First-principles data

bare Ir(111), surface Ir atom (bonded to 9 Ir, and to Cl of the adsorbate; level with the adsorbate-free surface's top heavy atom; one of 3 alike) beside adsorbed atomic Cl, coverage 0.98 per nm² / r2SCAN+rVV10 / minimum Ir–Ir bond length: 2.63 angstrom / largest bond length d(Ir–Ir): 2.80 angstrom / bond length between surface Ir and adsorbate Cl: 2.48 angstrom